Computed values

formula	symmetry	system	method	remark	surface formation energy [J/m2]	experiment
Nb8O	Fmmm	(012) surface	DFT-r2SCAN	-	2.2	-
orthorhombic Al2TaTi	Pmmn	(121) face	DFT-r2SCAN	-	2.0	-
tetragonal Cs4N2H4S	P4/mbm	(112) face	r2SCAN+rVV10	perhaps lowered by a distortion	0.1	-
RhAg12Au7Zn8	R3m	(01-15) surface	DFT-r2SCAN	-	0.9	-
Rb2HgH4	P21/m	(011) surface	DFT-r2SCAN	-	0.1	-
tetragonal Hg2Ag2Zr15Sb	P4_2/m	(101) face	r2SCAN+rVV10	-	2.0	-
rhombohedral Sr7O17As4	R-3m	(11-20) face	DFT-r2SCAN	-	0.7	-
orthorhombic ReVN3	Cmcm	(041) face	DFT-r2SCAN	-	1.5	-
cubic CuGe	P2_13	(100) face	DFT-r2SCAN	perhaps lowered by a distortion	0.2	-
Na4HgTe2	P4/mmm	(100) surface	r2SCAN+rVV10	-	0.3	-
monoclinic Al3LiNa6Ge2O12	Pc	(010) face	DFT-r2SCAN	perhaps lowered by a distortion	1.0	-
AcTaO4	P2/c	(11-1) surface	r2SCAN+rVV10	-	0.9	-
Ge2Si	P-42m	(001) surface	DFT-r2SCAN	-	1.2	-
tetragonal W2Rb3Si2N8	P-4m2	(101) face	DFT-r2SCAN	-	0.9	-
cubic InBa2SbO6	Fm-3m	(211) face	DFT-r2SCAN	-	1.4	-
triclinic VO4BFH	P-1	(-111) face	r2SCAN+U+rVV10	-	0.2	-
triclinic SnGe5	P-1	(-331) face	r2SCAN+rVV10	-	1.2	-
TiO2-II	Pbcn	(111) surface	DFT-r2SCAN	-	1.1	TiO2 (rutile, P42/mnm): mean surface energy = 2.2 J/m² (calorimetry)
orthorhombic In6Ir3Te	Fmm2	(111) face	DFT-r2SCAN	-	1.0	-
tetragonal MoCaBa2O6	I4/m	(114) face	r2SCAN+rVV10	-	1.2	-
tetragonal AlZnHgCuTe4	I-4	(102) face	r2SCAN+rVV10	-	0.4	-
tetragonal GaSc2Si2	P4/mbm	(310) face	DFT-r2SCAN	-	1.1	-
triclinic Ta3Sn3Ga4S20	P1	(001) face	DFT-r2SCAN	-	0.0	-
triclinic MoAl6InAg8F32	P-1	(221) face	DFT-r2SCAN	-	0.5	-